{"compound": "lead zirconate titanate 50/50 (Pb2ZrTiO6)", "space_group": "#160", "system": "Pb-site Cd, site 3a, first coordination shell 9 × O, average site–O distance 2.77 Å", "method": "DFT (r2SCAN)", "remark": "this charge state isn't settled", "shortest Cd–O separation, defect charge +2 [Å]": 2.24, "displacement of Cd from the lattice site in charge state +2 [Å]": 0.38, "shortest Cd–O separation, defect charge 0 [Å]": 2.32, "displacement of Cd from the lattice site in charge state 0 [Å]": 0.31, "shortest Cd–O separation, defect charge -2 [Å]": 2.87, "displacement of Cd from the lattice site in charge state -2 [Å]": 0.26}
{"compound": "ordered inverse spinel dizinc stannate", "space_group": "#91", "system": "Zn-site Cd, 4c site, 4-fold coordinated by oxygen, average site–O distance 1.99 Å", "method": "DFT (r2SCAN)", "remark": "this charge state isn't settled", "shortest Cd–O separation, defect charge +1 [Å]": 2.12, "displacement of Cd from the lattice site in charge state +1 [Å]": 0.03}
{"compound": "ferroelectric lithium metatantalate", "space_group": "#161", "system": "Li-site Cd", "method": "DFT (r2SCAN)", "shortest Cd–O separation, defect charge +1 [Å]": 2.15, "displacement of Cd from the lattice site in charge state +1 [Å]": 0.26}
{"compound": "hafnium orthosilicate (HfSiO4)", "space_group": "#141", "system": "Si-site Cd", "method": "hybrid DFT (HSE06)", "shortest Cd–O separation, defect charge +2 [Å]": 2.00, "displacement of Cd from the lattice site in charge state +2 [Å]": 1.68, "shortest Cd–O separation, defect charge +1 [Å]": 1.98, "displacement of Cd from the lattice site in charge state +1 [Å]": 1.37, "shortest Cd–O separation, defect charge -1 [Å]": 1.91, "displacement of Cd from the lattice site in charge state -1 [Å]": 0.49}